First-principles data

We ran LAK on r²SCAN geometries on P-4m2 InAlP2 with 3.4×10²⁰ C atoms/cm³ occupying 3.12% of the In positions (ordered alloy, charge-neutral dopants repeated periodically, cell at the pristine-host r2SCAN lattice, dopant site symmetry m (Cs), spin-orbit omitted) (remark: not checked against measurements; another form is close in energy, and other methods may prefer it) and found that its calculated first moment of the majority-spin C p-derived in-gap band, measured from the VBM is 0.40 eV, its calculated E_min − E_VBM of the majority-spin C p in-gap band is 0.33 eV, its calculated upper band edge of the in-gap C p level (majority spin) above the VB edge is 0.44 eV, its occupancy of the majority-spin C p level in the band gap is 100 % and its percentage of the majority-spin C p in-gap level residing on the C atom is 31 %.